First-principles data

Crystal; Space group; Case; Theory; Bulk modulus K [GPa]; measured
A15 V3Sb; -; -; PBEsol; 191; -
hcp ruthenium metal; P6_3/mmc, no. 194; pressure: 4.5 GPa; LDA; 394; Ru (hcp, P63/mmc) at ambient pressure: bulk modulus = 327 GPa
GaAlAs2; P-4m2; -; PBEsol; 71; -
ZrSiC2; P6_3mc, no. 186; -; PET-OMAD-S (machine-learned potential); 160; -
Sc3BPb; Pm-3m; -; PBEsol; 85; -
AlB2-type yttrium diboride; P6/mmm, no. 191; -; PET-OMAD-S (machine-learned potential); 154; -
HfSiS4; I4_1/amd, no. 141; -; MACE-MPA-0 (machine-learned potential); 80; -
CuAl3; R-3m, no. 166; -; PBEsol; 97; -
Li2CuSn; F-43m, no. 216; -; LDA; 69; -
In3BP4; P-43m, no. 215; -; GFN1-xTB (tight binding); 79; -
Ti2RuAl; P4/mmm, no. 123; -; r²SCAN; 163; -
fcc iridium; -; -; PBEsol; 387; bulk modulus = 341 GPa (fcc, 300 K, neon pressure medium, to 70 GPa, XRD compression)